Calculated properties

Crystal, Method, Remark, "Surface reaction energy ΔE, each adsorbate in its own cell [eV]"
surface reaction CH₃OH_ads → CH₃O_ads + H_ads on single-crystal Ru(0001), optB88-vdW//rev-vdW-DF2, not checked against measurements, -0.65